At the PET-OMat-S (machine-learned potential) level, AsFePd (space group P4/nmm) shows a C44 of 3.43 GPa, a VRH Poisson's ratio of 0.442, a vL (polycrystal) of 4.356 km s⁻¹, a polycrystalline shear wave velocity of 1.405 km s⁻¹ and an elastic Debye temperature θD of 196.5 K.